Calculated properties

tetragonal ordered ZnSn0.5Si0.5P2 [I-4] | PBEsol | compression modulus: 82 GPa
triclinic C2H2BClF3N [P-1], at 1.5 GPa | HSE06+D3(BJ) (remark: doubtful) | hole effective mass (harmonic mean over directions): 4.375 m_0
ScMnF5 [C2/c] | PBEsol | net magnetic moment μ: 0.71 μB per atom
tetragonal FePd5 [P4/mmm] | EAM (force field) | lowest zone-centre optic mode frequency (negative when imaginary): 71.69 1/cm